DFT results

Formula & Case & Theory & Remark & Result \\
\hline
amorphous InGaZnO$_{4}$ & O atom (bonded to 1 In, 1 Ga and 1 Zn; 3.75 Å from the defect) at interstitial H (charge -1; as a hydroxyl; nearest metals Zn at 2.4 Å, Zn at 2.5 Å, Zn at 2.6 Å, In at 2.6 Å and Ga at 2.8 Å) & HSE06 on r²SCAN geometries & such values missed their lab check; a learned potential made the glass; it may ionize in a larger cell; metals trap two of the electrons, and in HSE06 such forms are almost never as stable as charge +1; the sign means little, as η is near 1 & quadrupole coupling C_Q of ¹⁷O -5.26 MHz \\
AlN(10-10), with one OH on each top Al and one H on each top N & Hf atom (in C6H18HfN3; bonded to 3 N, and to 2 O of the surface) of the adsorbed product of the step O-H* + Hf(NMe2)4 → O-Hf(NMe2)3* + HNMe2, coverage 1.08 per nm² & r²SCAN on r²SCAN+rVV10 geometries & the surface is metastable, as it has a lower form; the product may have lower forms & Bader charge of Hf (ground state) 2.44 e; Bader charge of Hf (with the core hole, counting its charge) 2.48 e; adsorbate's gain of Bader electrons with the core hole (which overstates the charge transfer) 0.24 \\
wet-etch step in which aqueous HF$_{2}$⁻ cleaves the SiC or SiCO model cluster Si(OH)$_{3}$-CH$_{2}$SiH$_{3}$ at the Si-C bond & 3 further explicit waters, etchant at 1 mol/L, associative path & PBE0-D3(BJ)/SMD//B3LYP-D4 & this method missed its lab check & Gibbs energy of the reactant complex relative to the separated reactants (25 °C) 12.0 kJ/mol; Gibbs energy of the first transition state relative to the separated reactants (Si-F forms, 25 °C) 66.4 kJ/mol; Gibbs energy of the intermediate relative to the separated reactants (adduct, 25 °C) 41.3 kJ/mol; Gibbs energy of the second transition state relative to the separated reactants (Si-C breaks and 3 H transfers, 25 °C) 139.9 kJ/mol; Gibbs energy of the product complex relative to the separated reactants (25 °C) -78.4 kJ/mol \\
isolated neutral Ir–Au diatomic system & lowest electronic state found, classical scattering by the repulsive part of the potential, by centre-of-mass energy & scalar-relativistic CCSD(T) & not checked against measurements; less sure, as one determinant describes the pair poorly & momentum-transfer cross section (at 100 eV) 5.66 Å²; momentum-transfer cross section (at 300 eV) 3.79 Å² \\
dissociative electron attachment to gas-phase Al(OSiH$_{3}$) giving Al⁻ + SiH$_{3}$O & - & r²SCAN-D4//ωB97X-D3(BJ) & not checked against measurements & thermochemical threshold energy at 0 K 5.10 eV \\
system of two uncharged Br atoms in free space & lowest electronic state found, relative to the separate atoms & scalar-relativistic r²SCAN & not checked against measurements & interaction energy (2.2 Å apart) -2.217 eV \\
gas-phase dissociative ionization e⁻ + IrMe(CO) → Ir(CO) + CH3⁺ + 2 e⁻ & - & PBE0-D3(BJ)//ωB97X-D3(BJ) & not checked against measurements & thermochemical threshold energy at 0 K 12.37 eV \\
gaseous PdCp(OH) & name: (cyclopentadienyl)(hydroxo)palladium & B2GP-PLYP-D3(BJ)//ωB97X-D3(BJ) & not checked against measurements; a ground state's spin is unsure & vertical ionization energy 7.35 eV; adiabatic ionization energy 7.12 eV; vertical electron affinity 1.35 eV; adiabatic electron affinity 1.87 eV \\